silicon carbide (P63mc, hexagonal), wurtzite, (0001)[1-100] shear, all other stress components relaxed by r²SCAN (remark: on a k-mesh that may miss the band edges) → calculated E_gap (shear strain = 0%) 2.65 eV, calculated E_gap (shear strain = 1.4%) 2.63 eV, calculated E_gap (shear strain = 3.5%) 2.56 eV, calculated E_gap (shear strain = 7%) 2.44 eV, calculated E_gap (shear strain = 10.5%) 2.33 eV, calculated E_gap (shear strain = 14%) 2.24 eV
TiO2 (I41/amd), anatase structure, in tension along [110], other stresses relaxed by HSE06 on r²SCAN geometries (remark: past the first instability in r2SCAN; on a coarse k-mesh that may miss the band edges) → energy gap Eg at the strain of maximum r2SCAN stress 2.16 eV
indium arsenide (F-43m, cubic), stretched along [100] with all other stress components relaxed to a constant 2 GPa hydrostatic tension, stress and strain in excess of their hydrostatic values by HSE06 on r²SCAN geometries (remark: on a coarse k-mesh that may miss the band edges) → energy gap Eg at the strain of maximum r2SCAN stress 0.00 eV
SrF2 (Fm-3m), fluorite-type structure, in tension along [110], other stresses relaxed by r²SCAN (remark: on a k-mesh that may miss the band edges; past the first instability in r2SCAN) → calculated bandgap under a tensile strain of 30% 6.30 eV, calculated bandgap under a tensile strain of 32.5% 6.21 eV
zinc oxide (P63mc, hexagonal), WZ, [10-11] tension, other σij = 0 by HSE06 on r²SCAN geometries (remark: on a coarse k-mesh that may miss the band edges) → energy gap Eg at the strain of maximum r2SCAN stress 1.91 eV
cadmium sulfide (F-43m, cubic), fully relaxed (111)[11-2] shear deformation by r²SCAN (remark: on a coarse k-mesh that may miss the band edges) → energy gap Eg at the strain of maximum r2SCAN stress 1.18 eV
InSb (F-43m), in shear on (111) along [1-10], other stresses relaxed by HSE06 on r²SCAN geometries (remark: on a coarse k-mesh that may miss the band edges) → energy gap Eg at the strain of maximum r2SCAN stress 0.27 eV
InP (F-43m), ordered alloy with N on 1 of 8 P sites, neutral In8P7N cell of symmetry F-43m, in shear on (111) along [11-2], other stresses relaxed by HSE06 on r²SCAN geometries (remark: on a coarse k-mesh that may miss the band edges) → HOMO–LUMO gap at the maximum r2SCAN stress (zero if the dopant introduces carriers) 0.33 eV